Compound; Case; Theory; Remark; Result
gaseous benzene (C6H6); "C atom (bonded to H and 2 C; one of 6 alike), isolated, in vacuum"; HSE06 ΔSCF on r2SCAN+rVV10 geometries; -; "C 1s ionization potential (IP, relative to vacuum, aligned to one experimental line) 290.36 eV; XPS chemical shift of C 1s vs. C bonded to 4 H in CH4(g) -0.48 eV"
the aqueous cleavage of the Al-O bond of Al(OH)2(H2O)-OAl(OH)2(H2O) (a cluster model of Al2O3) by H2O2 (keeping its O-O bond); 3 further explicit waters, etchant at 1 mol/L, a path on which the metal first binds the new group; r2SCAN-D4/SMD//B3LYP-D4; "this method missed its lab check; the change with temperature is unreliable; the metal has fewer neighbors than in many solids, so may react far more easily than its film; the metal may hold too few waters; ωB97M-V's barriers on metals are below measured ones; forms with a further bridge, which can be much lower, were left out"; per-bond log10 TST rate (rate in s⁻¹) for 1 M etchant at T = 80 °C 5.5
V_O + 2F near the interface of a-Al2O3 on bixbyite In2O3(001); 2.4 Å from interface 1, on the bixbyite In2O3 side; hybrid DFT (HSE06); "one site in one model; not checked against measurements"; "reaction energy of defect passivation against F2 molecules, with E_F half the band gap below the conduction band edge of bixbyite-structured In2O3 (negative for an exothermic reaction) -4.63 eV; passivation reaction energy (negative if exothermic) from 2 HF, releasing H2 (Fermi level at mid-gap of bixbyite In2O3) 1.18 eV"
the reaction CCHCHCHC(C)CHC* → CCHC(C)CHCHCC* + H* on Ru(0001) precovered with 3.9 O per nm²; 1.02 nm² cell; harmonic transition-state theory on optB88-vdW//rev-vdW-DF2; the same calculation in rev-vdW-DF2 missed its lab check on clean surfaces' barriers; "lg(k_fwd/s⁻¹) at 200 °C -3.5; lg(k_fwd/s⁻¹) at 300 °C -0.5; lg(k_fwd/s⁻¹) at 400 °C 1.6"